formula; symmetry; case; theory; onset of strong absorption (10 per μm) [eV]; reflectance at 589 nm [%]; refractive index at 589 nm; extinction coefficient at 589 nm; refractive index at 193 nm; extinction coefficient at 193 nm
α-cristobalite SiO2; P41212; neutral Si vacancy, 24-atom cell; LAK; 1.803; 13.03; 1.687; 0.734; 1.476; 0.024
Si4PN3; C2/m; -; PBEsol; 1.671; 29.52; 3.112; 0.869; 2.517; 1.777
CsHg2TlSe4; I222; -; CAM-B3LYP; 5.121; 13.34; 2.151; 0.000; 2.725; 1.380
TaSrNO2; Ima2; -; r2SCAN; 2.438; 22.27; 2.759; 0.262; 2.014; 1.097
TlHg2CsTe2Se2; C2; -; PBEsol+D3(BJ); 1.592; 38.48; 3.720; 1.382; 1.475; 1.722
AlInO3; Cmc2_1; -; r²SCAN+D3(BJ); 4.593; 8.920; 1.852; 0.000; 2.052; 0.395
CrInScO6; Fmm2; -; HSE06; 3.689; 16.45; 2.365; 0.000; 2.146; 1.088
Y4N2STe2; C2/m; -; DD-r²SCANH; 3.357; 23.06; 2.847; 0.037; 2.301; 1.850